Computed values

La₂Pd₆B [P3̄m1] was studied in HSE12s, where its electronic DOS in a window of about ±0.2 eV centered on the Fermi energy equals 0.213 states/eV per atom. the (110) MoRh₃Al₂ surface [P4/mmm] (4.0 Å film) was studied in r2SCAN+rVV10 (remark: doubtful), where its electronic DOS in a window of about ±0.2 eV centered on the Fermi energy equals 0.942 states/eV per atom.